Simulation summary

Calculations on GeVCSn [R3m, no. 160] with rev-vdW-DF2 yield a volume per atom of 18 Å³ per atom.
With DFT-PBE, we obtain for a sheet of HfSTe an average nearest-neighbor distance of 2.679 Å, a distance between the outermost atomic planes of 3.388 Å, an a-axis lattice constant of 3.711 Å and an average Hf-site bond length (3 nearest neighbors) of 2.554 Å.
Calculations on InGaPSb [Pmn21] with PBE+D3 (remark: doubtful) yield a DOS near EF (about ±0.2 eV) of 0.035 states/eV per atom.
Calculations on rock-salt TiN [Fm-3m] (-4.5% biaxial strain in the (001) plane, other dimensions held) with revPBE (remark: without LO-TO splitting) yield a maximum zone-center phonon frequency (no LO-TO splitting) of 645 cm^-1.